Calculated properties

Task: estimate the r2SCAN meta-GGA result for Cs3RbS2 (P-4m2).
Answer: lowest ω_opt(Γ) (< 0 if imaginary) 38.21 cm^-1, direction-averaged optical dielectric constant 3.206, static refractive index n(0) averaged over directions 1.790 and Δn (n_e − n_o) 0.000

Task: estimate the r2SCAN meta-GGA result for CrMo2Ru6Si3 (Immm) (remark: doubtful: it relaxed to a cell whose proportions differ from the given one's by over 8%).
Answer: lowest ω_opt(Γ) (< 0 if imaginary) -67.07 cm^-1